Simulation summary

With HSE06 on r²SCAN geometries, we obtain for heavily mercury-doped InAs (F-43m, 1.1×10²¹ dopant atoms/cm³ on 6.25% of the indium sites) (periodically arranged neutral impurities, cell dimensions from r2SCAN+rVV10 for the undoped crystal, no spin-orbit interaction) (remark: not checked against measurements) a number of free holes per dopant of 1 and a theoretical band gap of the undoped host of 0.377 eV.